Crystal, Space group, System, Method, Remark, ΔE_sub [eV]
TaTi3Si2Ge2, "Pmm2, No. 25", "substitutional niobium impurity at the tantalum site, on 1 of 4 sublattice sites", rev-vdW-DF2, doubtful: it includes the strain energy of another functional's geometry, -0.29
In2Ga2P3As, "Amm2, No. 38", "substitutional aluminum impurity at the indium site, on 1 of 8 sublattice sites", GGA-PBEsol, -, -0.71